First-principles data

crystal & space group & case & method & CBM depth below vacuum [eV] & measured \\
\hline
Mg3HgSTe3(11-20) & P3m1 & film thickness 11.1 Å & PBEsol & 3.89 & - \\
Mg2ZnO3 & C2/m & (100) surface, 12.8 Å film & PBE & 2.74 & - \\
zinc-blende CdS & F-43m & (110) surface, 12.5 Å film & PW91 & 4.56 & CdS (P63mc): electron affinity 4.5 eV (approximate value) \\
Na2LiRh3O6(010) & C2/m & film thickness 9.4 Å & r2SCAN & 3.45 & - \\
BN & P-6m2 & sheet, layer number N = 1 & LDA & 1.71 & BN (cubic, F-43m): electron affinity -0.3 eV \\
Li3PS4(100) & I-42m & film thickness 5.6 Å & PBE & 3.04 & - \\
rock-salt AgCl & Fm-3m & (001) surface, 8.4 Å film & HSE06@PBE & 4.12 & AgCl (Fm-3m): electron affinity 3 eV \\
In2PBi(11-20) & R3m & film thickness 4.4 Å & PBEsol & 3.55 & - \\
GeSiO4(010) & P21212 & film thickness 9.4 Å & HSE06@PBE & 3.75 & - \\
MgZnO2 & R3m & (11-20) surface, 4.9 Å film & WC & 3.52 & - \\
CdCl2-type CoCl2 & - & sheet, layer number N = 1 & rVV10 & 6.06 & - \\
Rb2PtC2(11-20) & P-3m1 & film thickness 5.5 Å & PBEsol & 0.58 & - \\
RbTlTe(010) & Pnma & film thickness 10.2 Å & PBEsol & 2.50 & - \\
Si2CN4(100) & Aea2 & film thickness 13.8 Å & HSE06@PBE & 2.31 & - \\
Hf2Se3S & - & sheet & LDA & 5.31 & - \\
SnGeO4 & Cmmm & (100) surface, 13.1 Å film & PBE & 7.25 & - \\